Computed values

* Ga7AlSb8 in F-43m: phonons at Γ and the response to a field (r²SCAN+rVV10) DC dielectric constant specified in the AMSET settings 15.6, polar phonon effective energy ħω_eff 29 meV
* Al5 Cu1 S8 in #216: phonons at Γ and the response to a field (r²SCAN) DC dielectric constant specified in the AMSET settings 10.6, polar phonon effective energy ħω_eff 56 meV
* defect chalcopyrite cadmium thiogallate in #82: phonons at Γ and the response to a field (r²SCAN) DC dielectric constant specified in the AMSET settings 8.7, polar phonon effective energy ħω_eff 34 meV
* alpha-zinc orthovanadate: phonons at Γ and the response to a field (r²SCAN) DC dielectric constant specified in the AMSET settings 13.1, polar phonon effective energy ħω_eff 58 meV
* aluminium telluride (Al2Te3) in #9: phonons at Γ and the response to a field (r²SCAN) DC dielectric constant specified in the AMSET settings 9.5, polar phonon effective energy ħω_eff 26 meV
* Cu3 Nb1 Se2 Te2 in #35: phonons at Γ and the response to a field (r²SCAN) DC dielectric constant specified in the AMSET settings 8.3, polar phonon effective energy ħω_eff 23 meV
* Ca1 Ge1 Se2 in #6: phonons at Γ and the response to a field (r²SCAN+rVV10) DC dielectric constant specified in the AMSET settings 30.3, polar phonon effective energy ħω_eff 24 meV
* Bi1 In1 Se3 in #11: phonons at Γ and the response to a field (r²SCAN+rVV10) DC dielectric constant specified in the AMSET settings 40.1, polar phonon effective energy ħω_eff 20 meV
* ordered MgGeAs1.5P0.5 in #5: phonons at Γ and the response to a field (r²SCAN) DC dielectric constant specified in the AMSET settings 11.7, polar phonon effective energy ħω_eff 40 meV
* Lu2 Mo1 O6 in #15: phonons at Γ and the response to a field (r²SCAN) DC dielectric constant specified in the AMSET settings 18.0, polar phonon effective energy ħω_eff 55 meV
* Ca2 O1 Sb2 Sr2 in #139: phonons at Γ and the response to a field (r²SCAN+rVV10) DC dielectric constant specified in the AMSET settings 17.1, polar phonon effective energy ħω_eff 27 meV
* Li1 Sb1 Sr1 in #62: phonons at Γ and the response to a field (r²SCAN) DC dielectric constant specified in the AMSET settings 16.7, polar phonon effective energy ħω_eff 21 meV
* F1 Ga1 O1 in #31: phonons at Γ and the response to a field (r²SCAN) DC dielectric constant specified in the AMSET settings 12.4, polar phonon effective energy ħω_eff 59 meV
* gamma-calcium orthogermanate: phonons at Γ and the response to a field (r²SCAN) DC dielectric constant specified in the AMSET settings 7.8, polar phonon effective energy ħω_eff 64 meV
* Ag2 Be1 Ge1 O4 in #82: phonons at Γ and the response to a field (r²SCAN) DC dielectric constant specified in the AMSET settings 10.4, polar phonon effective energy ħω_eff 42 meV
* Ba1 Cu1 S3 Sc1 in #63: phonons at Γ and the response to a field (r²SCAN) DC dielectric constant specified in the AMSET settings 17.5, polar phonon effective energy ħω_eff 34 meV
* B1 Cu2 Ga1 S4 in #82: phonons at Γ and the response to a field (r²SCAN+rVV10) DC dielectric constant specified in the AMSET settings 9.5, polar phonon effective energy ħω_eff 43 meV
* Cd1 Ga1 S1 Sb1 in #31, temperature: 300, bands: hse06, carriers: holes, doping: 19: phonons at Γ and the response to a field (r²SCAN+rVV10) DC dielectric constant specified in the AMSET settings 12.4, polar phonon effective energy ħω_eff 32 meV
* alpha-arsenic(III) telluride in #12: phonons at Γ and the response to a field (r²SCAN+rVV10) DC dielectric constant specified in the AMSET settings 90.2, polar phonon effective energy ħω_eff 16 meV
* Ga2SbP in I-42d, temperature: 300, bands: hse06, carriers: electrons, doping: 19: phonons at Γ and the response to a field (r²SCAN) DC dielectric constant specified in the AMSET settings 14.0, polar phonon effective energy ħω_eff 38 meV
* F2 O9 Pb2 Ti4 in #12: phonons at Γ and the response to a field (r²SCAN+U) DC dielectric constant specified in the AMSET settings 58.7, polar phonon effective energy ħω_eff 58 meV
* CdI2-type germanium diiodide: phonons at Γ and the response to a field (r²SCAN+rVV10) DC dielectric constant specified in the AMSET settings 42.5, polar phonon effective energy ħω_eff 20 meV
* Nb8 O14 Ra1 in #55: phonons at Γ and the response to a field (r²SCAN) DC dielectric constant specified in the AMSET settings 36.1, polar phonon effective energy ħω_eff 56 meV
* Ga2 Ge1 Na2 S6 in #43: phonons at Γ and the response to a field (r²SCAN+rVV10) DC dielectric constant specified in the AMSET settings 8.3, polar phonon effective energy ħω_eff 28 meV